First-principles data

According to r2SCAN+U, Na4Sc3CrO8 [R-3m] has an E_form of -2.94 eV/atom. According to r2SCAN meta-GGA, Sc2Zn3Sn3 [Pmmm] has a single-crystal elastic constant C11 of 117 GPa, a single-crystal elastic constant C12 of 58.7 GPa, a single-crystal elastic constant C13 of 54.8 GPa, a single-crystal elastic constant C22 of 110 GPa, a single-crystal elastic constant C23 of 46.3 GPa and a single-crystal elastic constant C33 of 127 GPa. At the r2SCAN meta-GGA level, Li2MgSi [P-43m] shows an electron band mass of 0.50 m0. According to r2SCAN meta-GGA, MgWRh6 [P4/mmm] has a bulk elastic modulus of 242 GPa. According to r2SCAN meta-GGA, MgCuGa [Imma] has a single-crystal elastic constant C44 of 48.5 GPa, a single-crystal elastic constant C55 of 68.6 GPa and a single-crystal elastic constant C66 of 30.9 GPa. At the r2SCAN meta-GGA level, La8CoIrPt2 [P2/m] shows an average Bader volume per La atom of 30.0 Å3, an average Bader volume per Co atom of 30.0 Å3, an average Bader volume per Ir atom of 39.6 Å3 and an average Bader volume per Pt atom of 40.2 Å3. At the r2SCAN meta-GGA level, ScZrRuAl [P4mm] shows a principal component of the electric field gradient at the aluminum site of -0.18 ×10²¹ V/m², an asymmetry parameter η of the Al EFG tensor of 0.00, an Al NQCC (absolute value) of 0.628 MHz and a highest-frequency Al NQR line of 0.188 MHz. At the r2SCAN+rVV10 level, C11H11F3O4 [C2] shows an E_form of -0.52 eV/atom. At the r2SCAN meta-GGA level, BaPtSi4 [C2/m] shows a ρ × λ (worst axis) of 76.6 ×10⁻¹⁶ Ω m². At the r2SCAN meta-GGA level, TiBi2 [Fddd] shows a density of states at the Fermi energy including spin-orbit interaction of 0.43 per eV per atom. According to r2SCAN+U, SrFeTeO6 [C2] has a Fe 3d orbital occupancy per atom of 5.6, a DOS-weighted average of E − E_VBM over occupied Fe 3d states of -5.81 eV, a Te 5s orbital occupancy per atom of 0.7, a DOS-weighted average of E − E_VBM over occupied Te 5s states of -9.52 eV, a Te 5p orbital occupancy per atom of 1.2 and a DOS-weighted average of E − E_VBM over occupied Te 5p states of -5.49 eV. According to r2SCAN meta-GGA, MnCoSn4 [I422] has a principal component of the electric field gradient at the manganese site of -2.75 ×10²¹ V/m², an asymmetry parameter η of the Mn EFG tensor of 0.00, a Mn NQCC (absolute value) of 22.0 MHz, a highest-frequency Mn NQR line of 6.59 MHz, a principal component of the electric field gradient at the cobalt site of -2.50 ×10²¹ V/m² and an asymmetry parameter η of the Co EFG tensor of 0.00.